DFT results

DFT-LDA gives a neutral missing molybdenum atom (VMo) in WMoSeTe3 (P3m1) (relative to the pure elements, supercell of 24 atoms) (remark: doubtful: it includes the strain energy of another functional's geometry) an E_f of 3.88 eV. DFT (PBEsol) gives Hf2NbN3 (001) (Immm) (14.2 Å thick film) a surface formation energy of 2.98 J/m².